Simulation summary

2H-gallium(III) antimonide, Sn at the Ga position (Sn(Ga)) by HSE → (0/+) CTL above the VBM 0.74 eV, donor ionization energy (0/+) 0.00 eV
HgCd3Te4 (I-42m), interstitial H by r2SCAN+rVV10 with HSE06 band edges → (-/+) CTL above the VBM 1.04 eV, (-/+) CTL below the CBM 0.11 eV
kesterite Ag₂ZnSiSe₄, Si vacancy (V(Si)) by r2SCAN with HSE06 band edges (remark: further charges may be stable) → (+/2+) CTL above the VBM 0.56 eV, (+/2+) CTL below the CBM 1.41 eV, (0/+) CTL above the VBM 0.63 eV, donor ionization energy (0/+) 1.34 eV, acceptor ionization energy (-/0) 1.21 eV, (-/0) CTL below the CBM 0.76 eV
cubic HfOS (hafnium oxysulfide) (P2₁3), Dy at the Hf position (Dy(Hf)) by r2SCAN with HSE06 band edges (remark: further charges may be stable; 4f levels left out) → acceptor ionization energy (-/0) 0.29 eV, (-/0) CTL below the CBM 3.72 eV
Ca3Ga2N4 (C2/c), N vacancy, site 8f at 0.12 0.33 0.02 by r2SCAN with HSE06 band edges (remark: further charges may be stable) → (2+/3+) CTL above the VBM 0.18 eV, (2+/3+) CTL below the CBM 3.00 eV, (+/2+) CTL above the VBM 0.51 eV, (+/2+) CTL below the CBM 2.67 eV, (-/+) CTL above the VBM 2.50 eV, (-/+) CTL below the CBM 0.68 eV
orthorhombic YMgInS₄ (Imma), F at the S position (F(S)), 8i site at (0.24, 0.25, 0.01) by r2SCAN with HSE06 band edges → (0/+) CTL above the VBM 1.70 eV, donor ionization energy (0/+) 0.02 eV
PtS2 (R-3m), P on S's site by r2SCAN+rVV10 with HSE06 band edges → (0/+) CTL above the VBM 0.40 eV, donor ionization energy (0/+) 1.68 eV, acceptor ionization energy (-/0) 1.03 eV, (-/0) CTL below the CBM 1.04 eV
alpha-trimagnesium dibismuthide (P3̄m1), Mg vacancy (V(Mg)), site at 0 0 0, multiplicity 1, Wyckoff letter a by r2SCAN+rVV10 with HSE06 band edges → acceptor ionization energy (-/0) 0.00 eV, (-/0) CTL below the CBM 0.24 eV, (2-/-) CTL above the VBM 0.01 eV, (2-/-) CTL below the CBM 0.23 eV